formula & case & method & remark & log10 of the forward rate constant from the adsorbed state (s⁻¹) at 250 °C \\
\hline
Si(100)-(2×1), with one H on each dimer atom & reaction Si-H* + MoO2Br2 → Si-Br* + MoHO2Br, 1.18 nm² cell, gas at 10 Pa & transition-state theory on rev-vdW-DF2//r2SCAN+rVV10 & this method missed its lab check on sticking probabilities; with estimated vibrations & 3.0 \\
bare (110) face of tungsten & reaction [C2H5S]* + HfCp(NMe2)3 → NMe2* + [C2H5S]Hf(C5H5)(NMe2)2 (HfCp(NMe2)3 = (cyclopentadienyl)tris(dimethylamido)hafnium) at a full inhibitor layer of ethanethiol (bound by EtSH → C2H5S* + ½ H2; 6.1 per nm²), 1.48 nm² cell, gas at 10 Pa & transition-state theory on optB88-vdW//r2SCAN+rVV10 & not checked against measurements; from a constrained structure, not a true saddle; with estimated vibrations & -53.3 \\
amorphous HfO2 with 6.7 OH per nm² & reaction O-H* + HfCp(NMe2)3 → O-Hf(C5H5)(NMe2)2* + HNMe2 (HfCp(NMe2)3 = (cyclopentadienyl)tris(dimethylamido)hafnium) at a full inhibitor layer of hexafluoroacetylacetone (enol) (bound by Hhfac + OH* → C5HO2F6* + H2O; 2.5 per nm²), 1.19 nm² cell, gas at 10 Pa & transition-state theory on rev-vdW-DF2//r2SCAN+rVV10 & not checked against measurements; from a constrained structure, not a true saddle; one patch of a glass that a learned potential made; with estimated vibrations & -39.0 \\
bare Cu(111) & reaction [C5H4N]* + Hf(OtBu)4 → OtBu* + [C5H4N]Hf(OtBu)3* (Hf(OtBu)4 = tetrakis(tert-butoxo)hafnium) at a full inhibitor layer of pyridine (bound by pyridine → C5H4N* + ½ H2; 4.7 per nm²), less one molecule per cell,, 1.48 nm² cell, gas at 10 Pa & transition-state theory on optB88-vdW//r2SCAN+rVV10 & not checked against measurements; a surface atom is drawn up, over an unknown barrier; from a constrained structure, not a true saddle; with estimated vibrations & -14.2 \\